DFT-r2SCAN gives LaNaO6Sn2 [R3] (remark: doubtful) a hole mass (harmonic mean over directions) of 1.718 m_e.
DFT-r2SCAN predicts that AuClRb2 [Cmcm] has a hole mass (harmonic mean over directions) of 0.806 m_e.
DFT-PBEsol gives Sr2YAuO6 [Fm-3m] (remark: doubtful) a hole mass (harmonic mean over directions) of 2.073 m_e.
DFT-r2SCAN predicts that ordered K1.5Li0.5O [Ibam] (remark: doubtful) has a hole mass (harmonic mean over directions) of 4.196 m_e.
DFT-r2SCAN predicts that BiCuK2 [Cmcm] has a hole mass (harmonic mean over directions) of 1.290 m_e.
DFT-HSE06 predicts that BiCa2Na2Sb [P4mm] (remark: doubtful) has a hole mass (harmonic mean over directions) of 1.081 m_e.
r2SCAN+D3(BJ) gives Na3Li3H4At2 [C222] a hole mass (harmonic mean over directions) of 0.726 m_e and an energy of mixing from Na3H2At and Li3H2At in the I4/mmm structure of -2.133 meV/atom.
DFT-r2SCAN gives LuO3Y [R32] (remark: doubtful) a hole mass (harmonic mean over directions) of 1.774 m_e.
r2SCAN+SOC predicts that K3Sc2AlSb3H3 [R3] has a hole mass (harmonic mean over directions) of 2.878 m_e.
DFT-r2SCAN gives Ba2LiO4Sc [P4/mmm] a hole mass (harmonic mean over directions) of 0.976 m_e.
mBJ predicts that ordered LiMg0.5Zn0.5As [P-4m2] has a hole mass (harmonic mean over directions) of 0.308 m_e.
DFT-r2SCAN predicts that BeCd4S2Se3 [Imm2] has a hole mass (harmonic mean over directions) of 0.326 m_e.
r2SCAN+rVV10 gives BaCoAsO6 [P312] a hole mass (harmonic mean over directions) of 1.633 m_e and a largest spin moment on one atom of 1.334 μB.
mBJ gives HfO8SiSn2 [C2/m] a hole mass (harmonic mean over directions) of 2.005 m_e.
DFT-r2SCAN predicts that As4Ba3Cu2Mg2 [P-3m1] has a hole mass (harmonic mean over directions) of 0.168 m_e.
DFT-PBEsol gives CGe2Mg3N6 [C2/m] (remark: doubtful: it relaxed to a cell whose proportions differ from the given one's by over 8%) a hole mass (harmonic mean over directions) of 0.963 m_e, a highest zone-centre vibration of the computed cell of 2007 cm⁻¹ and an energy of mixing from MgCN2 and MgGeN2 in the R-3m structure of 357.7 meV/atom.
DFT (LDA) predicts that AlBaO6SrTa [F-43m] has a hole mass (harmonic mean over directions) of 1.124 m_e and a highest zone-centre vibration of the computed cell of 835.0 cm⁻¹.
DFT (LDA) gives GeHg3S4 [P1] a hole mass (harmonic mean over directions) of 1.158 m_e.
r2SCAN+rVV10 gives BeSe2Te3Zn4 [Cm] a hole mass (harmonic mean over directions) of 0.383 m_e.
DFT-r2SCAN predicts that ordered AlP0.2As0.8 [Imm2] has a hole mass (harmonic mean over directions) of 0.289 m_e.
DFT-HSE06 gives magnesium tantalate (MgTa2O6) [Amm2] (remark: doubtful) a hole mass (harmonic mean over directions) of 3.062 m_e.
TASK predicts that AgCl3Pb [Pm] (remark: doubtful) has a hole mass (harmonic mean over directions) of 1.474 m_e.
DFT (LDA) predicts that Cs2ZnGeCl6 [Fm-3m] has a hole mass (harmonic mean over directions) of 0.554 m_e, a shear modulus (Hill average) of 21.29 GPa, a Young's modulus (Hill average) of 54.85 GPa, a Poisson's ratio (Hill average) of 0.288 and a longitudinal speed of sound in a polycrystal of 4.199 km/s.
DFT-r2SCAN predicts that Zn6TeS4Se [Cm] has a hole mass (harmonic mean over directions) of 0.435 m_e.